Calculated properties

compound	case	theory	remark	In 1s binding energy shift without final-state effects, relative to the In average in the defect-free film [eV]	initial-state In 1s core-level shift (CLS) from the same atom's binding energy in the pristine structure [eV]
amorphous mixed oxide of indium, gallium and zinc in the atomic proportions 2:1:3	In atom (bonded to 4 O and 1 H; to 5 O without the defect; 1.79 Å from the defect) at an O vacancy holding one H (charge -1; as H on metal; the missing O was bonded to 2 In and 2 Zn; nearest metals Zn at 1.9 Å, In at 1.9 Å, Zn at 2.3 Å, In at 2.6 Å and Zn at 3.7 Å)	r²SCAN	not checked against measurements; a learned potential made the glass; it may ionize in a larger cell; metals trap two of the electrons, and in HSE06 such forms are almost never as stable as charge +1; without the cell's charged background, about 0.2 eV higher per unit of positive charge; with the core hole its sign may differ	0.15	0.39
amorphous InGaZnO₄ quenched at 270 K/ps	In atom (bonded to 6 O; 2.57 Å from the defect) at an O vacancy holding one H (charge -1; as H on metal; the missing O was bonded to 2 In and 1 Ga; nearest metals Zn at 1.7 Å, In at 2.0 Å, In at 2.5 Å, Zn at 3.0 Å and Ga at 3.5 Å)	r²SCAN	not checked against measurements; a learned potential made the glass; it may ionize in a larger cell; metals trap two of the electrons, and in HSE06 such forms are almost never as stable as charge +1; without the cell's charged background, about 0.2 eV higher per unit of positive charge; with the core hole its sign may differ	-0.07	-0.20
amorphous mixed oxide of indium, gallium and zinc in the atomic proportions 5:1:6	In atom (bonded to 5 O; 3.82 Å from the defect) at an O vacancy holding one H (charge -1; as H on metal; the missing O was bonded to 2 In and 2 Zn; nearest metals Zn at 1.8 Å, In at 2.0 Å, Zn at 2.3 Å, In at 2.7 Å and In at 3.7 Å)	r²SCAN	not checked against measurements; a learned potential made the glass; it may ionize in a larger cell; metals trap two of the electrons, and in HSE06 such forms are almost never as stable as charge +1; without the cell's charged background, about 0.2 eV higher per unit of positive charge; with the core hole its sign may differ	-0.02	0.02
a-In₂O₃	In atom (bonded to 6 O; 3.70 Å from the defect) at an O vacancy (charge 0; the missing O was bonded to 3 In; nearest metals In at 1.5 Å, In at 1.8 Å, In at 3.0 Å, In at 3.6 Å and In at 3.7 Å)	r²SCAN	not checked against measurements; a learned potential made the glass; with the core hole its sign may differ	0.03	-0.02
non-crystalline In-Zn oxide of metal composition In:Zn = 1:1	In atom (bonded to 5 O; to 6 O without the defect; 2.56 Å from the defect) at an O vacancy holding one H (charge +1; as H on metal; the missing O was bonded to 3 In and 1 Zn; nearest metals Zn at 1.9 Å, In at 2.2 Å, In at 2.6 Å, In at 2.7 Å and Zn at 2.7 Å)	r²SCAN	not checked against measurements; a learned potential made the glass; without the cell's charged background, about 0.2 eV higher per unit of positive charge; with the core hole its sign may differ	0.05	0.26
amorphous mixed oxide of indium, gallium and zinc in the atomic proportions 3:2:1	In atom (bonded to 4 O; 2.67 Å from the defect) at interstitial H (charge -1; as H on metal; nearest metals Ga at 1.6 Å, In at 2.5 Å, In at 2.7 Å, Ga at 3.2 Å and Ga at 3.3 Å)	r²SCAN	not checked against measurements; a learned potential made the glass; usually not the lowest form at this charge; includes a lasting rearrangement of the glass; without the cell's charged background, about 0.2 eV higher per unit of positive charge; with the core hole its sign may differ	0.20	0.11
amorphous In-Ga-Zn oxide (In:Ga:Zn = 2:1:1)	In atom (bonded to 6 O; 3.02 Å from the defect) at interstitial H (charge -1; as H on metal; nearest metals Ga at 1.9 Å, In at 2.0 Å, Zn at 2.5 Å, In at 3.0 Å and In at 3.1 Å)	r²SCAN	not checked against measurements; a learned potential made the glass; usually not the lowest form at this charge; without the cell's charged background, about 0.2 eV higher per unit of positive charge; with the core hole its sign may differ	-0.38	-0.02
amorphous mixed oxide of indium, gallium and zinc in the atomic proportions 4:1:1	In atom (bonded to 6 O; 2.83 Å from the defect) at an O vacancy holding two H (charge +2; as one H on metal and a hydroxyl; the missing O was bonded to 2 In, 1 Ga and 1 Zn; nearest metals In at 1.6 Å, Ga at 2.4 Å, In at 2.5 Å, Zn at 2.8 Å and In at 3.7 Å)	r²SCAN	not checked against measurements; a learned potential made the glass; without the cell's charged background, about 0.2 eV higher per unit of positive charge; with the core hole its sign may differ	0.00	-0.15
amorphous mixed oxide of indium, gallium and zinc in the atomic proportions 10:1:1	In atom (bonded to 5 O; to 6 O without the defect; 2.32 Å from the defect) at an O vacancy holding one H (charge +1; as H on metal; the missing O was bonded to 4 In; nearest metals In at 2.2 Å, In at 2.2 Å, In at 2.3 Å, In at 2.3 Å and In at 3.4 Å)	r²SCAN	not checked against measurements; a learned potential made the glass; without the cell's charged background, about 0.2 eV higher per unit of positive charge; with the core hole its sign may differ	0.29	0.36
amorphous In-Ga-Zn oxide (In:Ga:Zn = 4:2:3)	In atom (bonded to 5 O; 3.29 Å from the defect) at interstitial H (charge -1; as a hydroxyl; nearest metals Zn at 2.4 Å, In at 2.6 Å, In at 2.6 Å, In at 3.0 Å and In at 3.0 Å)	r²SCAN	not checked against measurements; a learned potential made the glass; it may ionize in a larger cell; metals trap two of the electrons, and in HSE06 such forms are almost never as stable as charge +1; includes a lasting rearrangement of the glass; without the cell's charged background, about 0.2 eV higher per unit of positive charge; with the core hole its sign may differ	-0.13	-0.03
amorphous mixed oxide of indium, gallium and zinc in the atomic proportions 3:1:2	In atom (neighbours O at 2.05, 2.06, 2.14, 2.14 and 2.20 Å; nearest metal In at 3.23 Å; 2.59 Å from the defect) at an O vacancy (charge +2; the missing O was bonded to 3 In; nearest metals In at 2.1 Å, In at 2.2 Å, In at 2.6 Å, In at 2.7 Å and Zn at 3.6 Å)	r²SCAN	not checked against measurements; a learned potential made the glass; without the cell's charged background, about 0.2 eV higher per unit of positive charge; with the core hole its sign may differ	0.45	0.40
amorphous In-Ga oxide (In:Ga = 3:1)	In atom (bonded to 5 O; 3.42 Å from the defect) at an O vacancy holding one H (charge +1; as H on metal; the missing O was bonded to 4 In; nearest metals In at 2.0 Å, In at 2.4 Å, In at 2.5 Å, In at 2.6 Å and In at 3.2 Å)	r²SCAN	not checked against measurements; a learned potential made the glass; without the cell's charged background, about 0.2 eV higher per unit of positive charge; with the core hole its sign may differ	0.21	0.03
amorphous mixed oxide of indium, gallium and zinc in the atomic proportions 5:1:3	In atom (bonded to 5 O; to 6 O without the defect; 3.23 Å from the defect) at an O vacancy holding two H (charge 0; as two H on metals; the missing O was bonded to 3 In and 1 Ga; nearest metals Ga at 1.9 Å, In at 2.3 Å, In at 2.3 Å, In at 2.4 Å and In at 3.5 Å)	r²SCAN	not checked against measurements; a learned potential made the glass; with the core hole its sign may differ	0.01	-0.06